Simulation summary

With HSE06 hybrid DFT, we obtain for the (Ca_{Ga}–F_{i}) defect complex in gallium mononitride (GaN) (remark: Ca_Ga–F_i(0) can rearrange into a lower defect; Ca_Ga–F_i can rearrange into a lower defect; F_i can rearrange into a lower defect) a binding energy (neutral pair from neutral constituents, positive if bound) of 1.26 eV.
Calculations on the (Se_{P}–V_{In}) defect complex in indium monophosphide (InP) with HSE06 hybrid DFT (remark: Se_P–v_In(+1) can rearrange into a lower defect; Se_P–v_In can rearrange into a lower defect; v_In(0) can rearrange into a lower defect; the host may rearrange around v_In(0); v_In can rearrange into a lower defect) yield a binding energy (Se_{P}^{1+} + V_{In}^{0} → (Se_{P}–V_{In})^{1+}, positive if bound) of 0.45 eV.
Calculations on the (Mg_{Zn}–S_{O}) defect complex in zinc monoxide (ZnO) with HSE06 hybrid DFT yield a binding energy (Fermi level in the middle of the gap, positive if bound) of -0.31 eV, a binding energy (Fermi level at the conduction band minimum, positive if bound) of -0.31 eV and a binding energy (neutral pair from neutral constituents, positive if bound) of -0.31 eV.
Calculations on Si on Hf's site next to Ta on Hf's site in HfZrO4 (Pc) (an ordered alloy) with r2SCAN meta-GGA yield a binding energy (Si_{Hf}^{1+} + Ta_{Hf}^{1+} → (Si_{Hf}–Ta_{Hf})^{2+}, positive if bound) of 0.17 eV, a binding energy (Si_{Hf}^{0} + Ta_{Hf}^{1+} → (Si_{Hf}–Ta_{Hf})^{1+}, positive if bound) of 0.38 eV and a binding energy (Si_{Hf}^{1-} + Ta_{Hf}^{0} → (Si_{Hf}–Ta_{Hf})^{1-}, positive if bound) of 0.36 eV.
With r2SCAN meta-GGA, we obtain for the (Si_{Ga}–V_{O}) defect complex in beta-gallia (C2/m) (remark: Si_Ga–v_O(+3) has rearranged away from the named sites) a binding energy (Si_{Ga}^{1+} + V_{O}^{2+} → (Si_{Ga}–V_{O})^{3+}, positive if bound) of -0.53 eV.
Calculations on the (B_{C}–B_{Si}) defect complex in beta-carborundum with r2SCAN meta-GGA yield a binding energy (B_{C}^{0} + B_{Si}^{1-} → (B_{C}–B_{Si})^{1-}, positive if bound) of 0.56 eV and a binding energy (B_{C}^{1-} + B_{Si}^{1-} → (B_{C}–B_{Si})^{2-}, positive if bound) of -0.52 eV.
With HSE06 hybrid DFT, we obtain for the (In_{Hf}–Si_{Hf}) defect complex in monoclinic hafnium dioxide (P21/c) (remark: the host may rearrange around In_Hf–Si_Hf(+2); the host may rearrange around In_Hf(+1)) a binding energy (Fermi level at the host's own trapped hole's level, positive if bound) of 0.49 eV.
Calculations on the (C_{Al}–C_{Al}) defect complex in corundum (aluminium oxide) with r2SCAN meta-GGA (remark: C_Al–C_Al(-4) may not be converged; the host may rearrange around C_Al(-3)) yield a binding energy (C_{Al}^{3-} + C_{Al}^{1-} → (C_{Al}–C_{Al})^{4-}, positive if bound) of 4.53 eV.
Calculations on Ti on Zr's site next to a vacancy of Zr in monoclinic ZrO2 (P21/c) with HSE06 hybrid DFT (remark: some electrons of Ti_Zr–v_Zr(-5) may be the host's own; Ti_Zr–v_Zr(-5) may not be converged; Ti_Zr–v_Zr can rearrange into a lower defect; v_Zr can rearrange into a lower defect) yield a binding energy (Ti_{Zr}^{1-} + V_{Zr}^{4-} → (Ti_{Zr}–V_{Zr})^{5-}, positive if bound) of -0.46 eV.
Calculations on the (Ca_{Al}–Ge_{Al}) defect complex in aluminium nitride (AlN) with PBE0 yield a binding energy (Ca_{Al}^{1+} + Ge_{Al}^{1+} → (Ca_{Al}–Ge_{Al})^{2+}, positive if bound) of -0.14 eV, a binding energy (Ca_{Al}^{0} + Ge_{Al}^{1+} → (Ca_{Al}–Ge_{Al})^{1+}, positive if bound) of 0.22 eV, a binding energy (Ca_{Al}^{1-} + Ge_{Al}^{1+} → (Ca_{Al}–Ge_{Al})^{0}, positive if bound) of 0.59 eV and a binding energy (Ca_{Al}^{1-} + Ge_{Al}^{1-} → (Ca_{Al}–Ge_{Al})^{2-}, positive if bound) of -0.15 eV.
Calculations on a vacancy of Mg next to a vacancy of Mg in MgO (Fm-3m) with HSE06 hybrid DFT (remark: v_Mg–v_Mg(0) can rearrange into a lower defect; the host may rearrange around v_Mg–v_Mg(0)) yield a binding energy (neutral pair from neutral constituents, positive if bound) of 1.21 eV.
With r2SCAN meta-GGA, we obtain for the (Ge_{In}–Ge_{In}) defect complex in bixbyite indium sesquioxide (Ia-3) a binding energy (Ge_{In}^{1+} + Ge_{In}^{1+} → (Ge_{In}–Ge_{In})^{2+}, positive if bound) of -0.58 eV.